| Formula | Space group | Method | Calculated E_g^dir [eV] |
|---|---|---|---|
| TcCoO5 | C2/c, No. 15 | HSE06 hybrid DFT | 2.59 |